DFT results

| compound | system | theory | remark | binding energy (positive if bound) relative to 3 separate atoms of interstitial H 8.4 Å into the Si (Fermi level at the CBM of Si) [eV] |
|---|---|---|---|---|
| Si vacancy decorated with 3 H atoms near the interface of Si2N2O on Si(001) | at a depth of 3.5 Å in the Si from interface 1 | DFT (r2SCAN) | one site in one model; a nearby site is lower; a lower state of another sort isn't counted; a broken-symmetry spin state; includes a wider rearrangement of the stack; not checked against measurements | 7.29 |